Computed values

crystal & system & functional & remark & result \\
\hline
oxygen-vacancy–hydrogen complex near the amorphous HfO$_{2}$/amorphous SiO$_{2}$ interface (model no. 2) & 1.0 Å into the amorphous HfO2 from interface 1 & r2SCAN & one site in one model; a metastable level in HSE06; the passivant doesn't stay bonded at the defect; its depth differs with its charge; the same calculation in HSE06 missed its lab check & transition level above valence band of amorphous HfO2 (+2/+1) 0.85 eV \\
Si vacancy near the Si$_{3}$N$_{4}$/Si(001) interface & 3.8 Å into the Si from interface 1, at a site bonded to 4 Si & TASK & one site in one model; the defect moves or rebonds away from this site; includes a wider rearrangement of the stack; the carrier is trapped on other atoms nearby; its rebonding leaves an atom further out short of a bond; not converged with the cell's size; the same calculation in HSE06 missed its lab check & effective correlation energy U (charge 0) 0.47 eV; effective correlation energy U (charge -1) 0.21 eV \\
TaCl$_{5}$⁻ + H$_{2}$O⁺ ion-pair channel of gas-phase TaCl$_{5}$(OH$_{2}$) under electron impact & - & CCSD(T)//ωB97X-D3(BJ) & not checked against measurements & thermochemical threshold energy at 0 K 10.68 eV \\
SiH$_{2}$I$_{2}$ adsorbed on amorphous Al$_{2}$O$_{3}$ (F: 7.2 nm⁻²) & coverage 0.90 per nm², intact & r2SCAN+rVV10 & one small patch, and a learned potential made the glass; the surface is metastable, as it has a lower form & net Bader charge on the adsorbate 0.09 e; vacuum level shift on adsorption -0.60 eV \\
MgO & Zr dopant on a Mg site, charge 0, spin 1, about D4h symmetry, nucleus: Mg with 6 O at 2.10 to 2.13 Å, 3.0 Å from the atom with the most spin, mean of 8 alike & DD-PBE0 on HSE06 geometries & the isotropic part lacks core polarization & isotropic ²⁵Mg hyperfine coupling a 0.59 MHz; axial ²⁵Mg hyperfine coupling b (A∥ = a + 2b) -0.20 MHz \\
bare Cu(111) & surface Cu atom (bonded to 9 Cu, and to Bi of the adsorbate; level with the adsorbate-free surface's top heavy atom; one of 3 alike) beside reacted BiCl3 (split into Bi (on Cu) and 3 × Cl (on Cu)), coverage 1.14 per nm² & RPBE ΔSCF on r2SCAN+rVV10 geometries & its lab check passed, but had no case like this; other products may be lower & core-level Cu 2p3/2 binding energy (from the Fermi level, calibrated to one measured line) 932.86 eV; core-level Cu 2p3/2 binding-energy shift (relative to the substrate's own line) 0.05 eV \\
aniline adsorbed on diamond(111), with one H on each top C atom & coverage 1.14 per nm², intact & r2SCAN+rVV10 & - & shortest nonbonded distance from adsorbate C to surface H 2.92 Å \\
GaP & Cd dopant on a Ga site complexed with a Ga-site vacancy, in its lowest form at each charge & r2SCAN & the pair may not be bound; not checked against measurements & transition level above valence band (-3/-4) 1.47 eV; pressure coefficient of the transition level's height above the valence band (-3/-4) 15 meV/GPa; pressure coefficient of the transition level's depth below the conduction band (-3/-4) -34 meV/GPa \\